DFT results

## BaNi2S3 (space group Cmcm)
r2SCAN meta-GGA results
nearest-neighbour Ni–S distance: 2.20 Å
nearest-neighbour Ba–S distance: 3.25 Å

## Cu2CdTe3O8Cl2 (space group No. 13)
r2SCAN+rVV10 results
nearest-neighbour Te–O distance: 1.88 Å
nearest-neighbour Cu–O distance: 1.90 Å
nearest-neighbour Cd–O distance: 2.31 Å
nearest-neighbour Cd–Cl distance: 2.56 Å

## AuGeTe2 (space group No. 25)
r2SCAN+rVV10 results
nearest-neighbour Ge–Te distance: 2.80 Å
nearest-neighbour Au–Te distance: 2.89 Å

## TiTa3In2C2 (space group P3m1)
r2SCAN meta-GGA results
nearest-neighbour Ti–C distance: 2.12 Å
nearest-neighbour Ta–C distance: 2.18 Å
nearest-neighbour Ti–In distance: 3.00 Å
nearest-neighbour Ta–In distance: 3.02 Å

## Ta(O2)F5 (space group No. 44)
r2SCAN+rVV10 results
shortest O–O bond length: 1.21 Å
nearest-neighbour Ta–F distance: 1.86 Å

## ZrTa2NbB4 (space group No. 25)
r2SCAN meta-GGA results
shortest B–B bond length: 1.86 Å
nearest-neighbour Ta–B distance: 2.39 Å
nearest-neighbour Nb–B distance: 2.42 Å
nearest-neighbour Zr–B distance: 2.48 Å

## Ca2LaInTe4 (space group No. 10)
r2SCAN+rVV10 results
nearest-neighbour Ca–Te distance: 3.17 Å
nearest-neighbour La–Te distance: 3.21 Å
nearest-neighbour In–Te distance: 3.27 Å

## Rb2PuSbTe4 (space group No. 10)
r2SCAN+rVV10 results
nearest-neighbour Sb–Te distance: 3.11 Å
nearest-neighbour Pu–Te distance: 3.15 Å
nearest-neighbour Rb–Te distance: 3.62 Å

## Tl3At2Br (space group No. 71)
r2SCAN+rVV10 results
nearest-neighbour Tl–Br distance: 3.29 Å
nearest-neighbour Tl–At distance: 3.48 Å

## Y3CS2 (space group Immm)
r2SCAN meta-GGA results
nearest-neighbour Y–C distance: 2.50 Å
nearest-neighbour Y–S distance: 2.73 Å

## TaPd5Au2 (space group No. 139)
r2SCAN meta-GGA results
shortest Pd–Pd bond length: 2.73 Å
nearest-neighbour Ta–Pd distance: 2.73 Å
shortest Au–Au bond length: 2.83 Å

## Ba2IrZnN (space group No. 123)
r2SCAN+rVV10 results
nearest-neighbour Ir–N distance: 1.88 Å
nearest-neighbour Ba–N distance: 2.88 Å
nearest-neighbour Ba–Zn distance: 3.44 Å

## MgZrAu (space group P-62m)
r2SCAN meta-GGA results
nearest-neighbour Mg–Au distance: 2.67 Å
nearest-neighbour Zr–Au distance: 2.90 Å

## CaLa2Se4 (space group No. 10)
r2SCAN+rVV10 results
nearest-neighbour Ca–Se distance: 2.96 Å
nearest-neighbour La–Se distance: 2.98 Å

## Co2Fe3Cr(PO4)6 (space group No. 146)
r2SCAN+U results
nearest-neighbour P–O distance: 1.50 Å
nearest-neighbour Cr–O distance: 1.84 Å
nearest-neighbour Fe–O distance: 1.91 Å
nearest-neighbour Co–O distance: 2.11 Å

## TlPbVBr6 (space group P312)
r2SCAN+U+rVV10 results
nearest-neighbour V–Br distance: 2.56 Å
nearest-neighbour Pb–Br distance: 3.00 Å
nearest-neighbour Tl–Br distance: 3.25 Å

## FePd2Se6 (space group No. 12)
r2SCAN+rVV10 results
nearest-neighbour Fe–Se distance: 2.42 Å
nearest-neighbour Pd–Se distance: 2.50 Å

## molybdenum ferrite (space group No. 12)
r2SCAN+U results
nearest-neighbour Fe–O distance: 1.87 Å
nearest-neighbour Mo–O distance: 2.11 Å

## Rh5IrZn6 (space group No. 65)
r2SCAN meta-GGA results
nearest-neighbour Rh–Zn distance: 2.58 Å
nearest-neighbour Ir–Zn distance: 2.59 Å

## Cs2VTe3 (space group No. 63)
r2SCAN+rVV10 results
nearest-neighbour V–Te distance: 2.53 Å
nearest-neighbour Cs–Te distance: 3.78 Å

## HgSnCl2 (space group No. 166)
r2SCAN+rVV10 results
nearest-neighbour Sn–Cl distance: 2.85 Å
nearest-neighbour Hg–Cl distance: 3.69 Å

## Hf3Ti2As3 (space group P63/mcm)
r2SCAN meta-GGA results
shortest Ti–Ti bond length: 2.65 Å
nearest-neighbour Hf–As distance: 2.67 Å

## AgAuBr3 (space group No. 2)
r2SCAN+rVV10 results
nearest-neighbour Au–Br distance: 2.52 Å
nearest-neighbour Ag–Br distance: 2.71 Å

## Ca2RuSi2 (space group No. 12)
r2SCAN meta-GGA results
nearest-neighbour Ru–Si distance: 2.36 Å
nearest-neighbour Ca–Si distance: 2.93 Å